Simulation summary

Crystal & Symmetry & Method & Result \\
\hline
AlAuNb & P-6m2 & GAM & DOS within ~0.2 eV of E_F 0.738 states/eV per atom; average v_F 2.737 10⁵ m/s; directionally averaged bare plasma frequency 3.220 eV; ħω_p,ab 3.395 eV; intraband plasma energy for polarisation parallel to the c axis 2.838 eV; mean ρ_0 × λ over crystal directions 14.75 10⁻¹⁶ Ω m² \\
C4MoTi2W & R3m & r²SCAN & DOS within ~0.2 eV of E_F 0.340 states/eV per atom \\